{"compound": "bare Pt(111)", "system": "one impact of a neutral 4 eV Xe atom, incident at 45° from the normal, on a line that passes 1.72 Å from Pt at the top and 1.99 Å from Pt at the top, slab at 0 K", "method": "r²SCAN molecular dynamics", "remark": "one trajectory, not a mean", "maximum penetration depth of Xe below the topmost surface atom (negative if above it) [Å]": -2.10, "shortest distance reached between the projectile and any platinum atom [Å]": 2.32, "maximum E_recoil over all Pt atoms of the slab [eV]": 0.53}